ωB97M-V//r2SCAN+rVV10 gives the reaction Cl* + SiMe3(NMe2) → NMe2* + SiMe3Cl (SiMe3(NMe2) = (dimethylamino)trimethylsilane) on β-Si₃N₄(0001) with Cl and NH coverages of 6.0 and 6.0 nm⁻² (A = 1.50 nm² per cell) (remark: not checked against measurements) a ΔE, separated reactants → adsorbed products of -0.65 eV, an overall reaction energy, separated reactants to separated products of -0.29 eV and a ΔE_des (gaseous product) of 0.36 eV. rev-vdW-DF2//r2SCAN+rVV10 gives the reaction O-H* + Hf(NMe2)4 → O-Hf(NMe2)3* + HNMe2 (Hf(NMe2)4 = tetrakis(dimethylamido)hafnium) at a full inhibitor layer of pivalic acid (bound by tBuCOOH + OH* → C5H9O2* + H2O; 3.3 per nm²) on amorphous HfO2 with 6.7 OH per nm² (1.19 nm² cell) (remark: not checked against measurements; a surface atom is drawn up, over an unknown barrier; one patch of a glass that a learned potential made) a ΔE, separated reactants → adsorbed products of 1.05 eV and an overall reaction energy, separated reactants to separated products of 1.06 eV. rev-vdW-DF2 gives the reaction Ru(Cp)* → Ru(cyclo[CCHCHCHCH])* + H* on Ru(10-15) (remark: this method puts whole depositions too far uphill) an energy of reaction with all species adsorbed separately of 0.06 eV. rev-vdW-DF2 gives SiHF₃* → SiF₃* + H* on Rh(211) (remark: not checked against measurements) an energy of reaction with all species adsorbed separately of -1.46 eV. r2SCAN+rVV10 gives the reaction O-H* + SiMe3(NMe2) → O-SiMe3* + HNMe2 (SiMe3(NMe2) = (dimethylamino)trimethylsilane) on OH-terminated wz-CoO(0001), 5.7 bridge-bonded OH per nm², a model for cobalt's native oxide (A = 1.40 nm² per cell) (remark: not checked against measurements) a ΔE, separated reactants → adsorbed products of -1.32 eV, an overall reaction energy, separated reactants to separated products of -0.82 eV and a ΔE_des (gaseous product) of 0.49 eV. RPBE//rev-vdW-DF2 gives CH₂CHC* → CHCHC* + H* on Mo(321) (remark: not checked against measurements) an energy of reaction with all species adsorbed separately of -0.40 eV. rev-vdW-DF2//r2SCAN+rVV10 gives the reaction O-H* + HfCp(OMe)3 → O-Hf(C5H5)(OMe)2* + MeOH (HfCp(OMe)3 = (cyclopentadienyl)trimethoxohafnium) on amorphous WO3 with 4.1 OH per nm² (a model of tungsten's native oxide) (1.46 nm² cell) (remark: not checked against measurements; one patch of a glass that a learned potential made) a ΔE, separated reactants → adsorbed products of -1.58 eV, an overall reaction energy, separated reactants to separated products of -1.56 eV and a ΔE_des (gaseous product) of 0.02 eV. RPBE//rev-vdW-DF2 predicts that CHOH* → COH* + H* on Ni/Si-terminated NiSi(111) (remark: not checked against measurements) has an energy of reaction with all species adsorbed separately of 0.12 eV. optB88-vdW//rev-vdW-DF2 gives AlH₃Br* → AlH₃* + Br* on W(110) (remark: this method puts whole depositions too far uphill) an energy of reaction with all species adsorbed separately of -0.20 eV. rev-vdW-DF2 gives the reaction Al(acac)* → Al* + acac* on Cu(111) (acac: acetylacetonate) (remark: this method puts whole depositions too far uphill) an energy of reaction with all species adsorbed separately of 2.30 eV. HSE06-D3(BJ)//r2SCAN+rVV10 predicts that the reaction O-H* + Si2Cl6 → O-Si(SiCl3)Cl2* + HCl (first ligand exchange; SiCl3 = trichlorosilyl) on hydroxylated bixbyite In2O3(111), with 3.4 bridging OH per nm² (1.78 nm² cell) (remark: not checked against measurements; other bonds change too) has a reaction energy ΔE, separated reactants → separated products of -1.35 eV. HSE06-D3(BJ)//r2SCAN+rVV10 gives the reaction Ge2H6 → Ge2H5* + H* (with the H going to the surface's N or O, opening one of the surface's Si-N bonds) on a-Si₂N₂O with NH₂, OH and NH surface densities of 1.7, 3.4 and 3.4 nm⁻² (A = 1.18 nm² per cell) (remark: not checked against measurements; its edge-sharing tetrahedra may be unusually reactive; one patch of a glass that a learned potential made; the slab has a lower form) a ΔE, separated reactants → adsorbed products of -0.20 eV.